First-principles data

amorphous InGaZnO₄ (a-InGaZnO₄), In atom (neighbours O at 2.09, 2.11, 2.14, 2.20, 2.23 and 2.37 Å; nearest metal In at 3.02 Å; 4.89 Å from the defect) at an O vacancy (charge +1; the missing O was bonded to 1 Ga and 2 Zn; nearest metals Zn at 1.8 Å, Zn at 2.6 Å, Ga at 3.5 Å, Zn at 3.6 Å and Zn at 3.6 Å) by r2SCAN (remark: a learned potential made the glass; it may ionize in a larger cell; this form is never the stable one in HSE06) → net s spin on the atom (in its PAW sphere) 0.001 electrons, net p spin on the atom (in its PAW sphere) 0.001 electrons, net d spin on the atom (in its PAW sphere) 0.000 electrons